DFT results

| Crystal | Symmetry | System | Functional | Remark | Result |
|---|---|---|---|---|---|
| BaSrSn | F-43m, cubic | - | M05-2X | - | theoretical minimum direct energy gap 2.438 eV |
| Zr2AuAg | I4/mmm, tetragonal | - | DFT-PBEsol | doubtful | orientationally averaged unscreened plasma frequency 6.688 eV; bare in-plane plasma frequency ωp,ab 7.017 eV; ρ0λ averaged over transport directions 6.503 10⁻¹⁶ Ω m²; resistivity–mean free path product in the basal plane 5.785 10⁻¹⁶ Ω m² |
| CrMoIr8 | P4/m, tetragonal | - | DFT-PBEsol | - | C13 238.5 GPa; C33 458.5 GPa; C44 269.4 GPa; max. atomic spin moment ms 0.775 μB; isotropic Poisson ratio (VRH) 0.241; polycrystalline P-wave velocity 5.537 km/s |
| Cu2CdHfSe2Te2 | Fmm2, orthorhombic | - | MACE-MPA-0 (machine-learned potential) | without LO-TO splitting | highest Γ-point phonon frequency 212 cm^-1 |
| Cs2KZrOBr5 | I4mm, tetragonal | - | SevenNet-l3i5 (machine-learned potential) | - | volume 37.0 Å3/atom |
| MnAu5 | Cmmm, orthorhombic | at the lattice parameters of MnPd5 | DFT-HSE06 | - | N(E) within ~0.2 eV of EF 0.265 states/eV per atom; spin polarization near EF -10.13 %; max. atomic spin moment ms 4.442 μB |
| SrIn5 | P6/mmm, hexagonal | [11-20]–[0001] shear strain: +3.38% | PET-MAD-S 1.6 (machine-learned potential) | - | energy difference ΔE with respect to the unstrained lattice 1.810 meV/atom; shear stress τ 0.604 GPa |
| Cs3SeO4H | P-43m | - | DFT-PBEsol | - | volume 24.7 Å3/atom |
| Al5P3As2 | C2 | - | GFN1-xTB (tight binding) | - | Hill shear modulus 34.67 GPa; VRH Young's modulus 89.15 GPa; isotropic Poisson ratio (VRH) 0.286; Vickers hardness predicted by an empirical model 5.234 GPa; polycrystalline P-wave velocity 6.285 km/s; polycrystalline shear wave velocity 3.441 km/s |
| ordered MgTe0.25Se0.75 | Pm-3m, cubic | biaxially strained by +2% in the (111) plane | PET-OMat-S (machine-learned potential) | - | volume 23.1 Å3/atom |
| ordered Zr0.5Ti0.5Te2 | P2/m, monoclinic | - | rVV10 | - | softest optical mode frequency at q = 0 (negative if unstable) 64.90 cm^-1 |
| TaMo5 | P-3m1, trigonal | - | EAM (force field) | - | volume 15.9 Å3/atom |
| GaAlTeS | P3m1, trigonal | - | MACE-MPA-0+D3(BJ) (machine-learned potential) | - | volume 26.0 Å3/atom |
| SbS2 | C2/m | +1% biaxial strain in the (001) plane | SCAN+rVV10 | - | volume 23.6 Å3/atom |
| AlNbO4 | F-43m, cubic | at the lattice parameters of AlVO4 | GW (G₀W₀@HSE06) | - | theoretical minimum direct energy gap 7.833 eV |
| Hg2Te2Se3S | Cm, monoclinic | (001)-plane biaxial strain: +1.5%, cell clamped out of plane | rVV10 | without LO-TO splitting | highest Γ-point phonon frequency 270 cm^-1 |